First-principles data

Task: estimate the HSE result for the Σ13 (510)[001] symmetric tilt grain boundary in rock-salt MgO (remark: not checked against measurements).
Answer: interfacial energy of the grain boundary 1.587 J/m^2

Q: What does HSE06 (partly with r2SCAN force constants) + T-matrix give for interstitial O in BN [F-43m] (neutral) (remark: not checked against measurements; from a small supercell, whose images affect the defect strongly)?
A: The resonance frequency for phonon scattering is 8.0 THz.

Task: estimate the PBEsol on rescaled r2SCAN geometries result for an unsupported (111) film with a thickness of 0.71 nm, made of Al3Sc [Pm-3m] (slab of 3 atomic layers, ordered F adlayer (3.5 atoms/nm²) on the top surface, 300 K, transport along [1-21]) (remark: not checked against measurements).
Answer: Sharvin conductance per unit width 2.70 G₀/nm, ballistic conductance per unit cross-sectional area 0.297 ×10¹⁵ S/m², per-area ballistic conductance ratio (G/A)/(G/A)_bulk 0.523, σ/σ_bulk (same constant τ) 0.223 and ballistic conductance normalized to the clean-film value in the same crystallographic direction 0.892

Q: What does r²SCAN give for an In atom (with a share of the trapped electrons; neighbours O at 2.14, 2.24, 2.27 and 2.31 Å; nearest metal Zn at 2.80 Å; 2.67 Å from the defect) at interstitial H (charge -1; as a hydroxyl; nearest metals In at 2.3 Å, Zn at 2.4 Å, In at 2.5 Å, Zn at 2.5 Å and In at 2.7 Å) in amorphous In-Ga-Zn-O (In:Ga:Zn = 4:1:1) (remark: such values missed their lab check, which had only other elements; a learned potential made the glass; it may ionize in a larger cell; metals trap two of the electrons, and in HSE06 such forms are almost never as stable as charge +1; the sign means little, as η is near 1)?
A: The ¹¹⁵In NMR quadrupolar coupling parameter C_Q is 223 MHz and the asymmetry parameter of the nuclear quadrupole interaction is 0.92.

Q: What does r²SCAN give for interstitial H at the 52.2° Σ75 asymmetric GB in bcc Mo with (3 -4 0)/(2 -11 10) planes (rank 1 among 210 sites, lowest MLIP energy first, solute density 0.67 nm⁻²)?
A: The shortest hydrogen-molybdenum distance is 1.90 Å, the Bader charge on the hydrogen solute is -0.52 e and the V_Voronoi(H solute) is 11.9 Å^3.

Task: estimate the r2SCAN+rVV10 result for the reaction Ru(C6H6)(chd·H)* + H2 → Ru(chd·H)(H2)* + C6H6 (with the co-reactant's H-H bond parted) on amorphous Si3N4 with 4.3 NH2 and 4.3 NH per nm², carrying the product of N-H* + Ru(C6H6)(chd) → N-Ru(C6H6)(chd·H)* (1.16 nm² cell) (remark: not checked against measurements; a lower path may exist; its edge-sharing tetrahedra may be unusually reactive; one patch of a glass that a learned potential made; the precursor's own reaction is doubtful; the slab has a lower form).
Answer: ΔE‡ (from the adsorbed state) 0.41 eV and transition-state energy referenced to the reactants at infinite separation 0.29 eV

Q: What does HSE give for substitutional Ti on the Hf site in the TiN(001)/m-HfO2(010)/TiN(001) metal–insulator–metal stack (N = 9.4×10¹³ cm⁻², m-HfO2 site coordinated to 7 O, 3.3 Å from the electrode's outermost plane at interface 1) (remark: one site in one model; includes another atom's leaving its site)?
A: The Bader electron transfer from the defect to the electrode is -0.08 and the net atomic charge of Ti from Bader analysis is 2.38 e.

Q: What does r2SCAN+rVV10 give for polar orthorhombic (Pca21) Hf0.5Zr0.5O2 with Y on 6.25% of the cation sites and compensating vacancies on 1.56% of the O sites ((001) film, biaxial strain ε = +3%, one quasi-random cation arrangement in a Hf15Zr15Y2O63 cell) (remark: not checked against measurements)?
A: The a lattice parameter is 5.420 Å, the unit-cell parameter b is 5.207 Å and the c lattice parameter is 5.008 Å.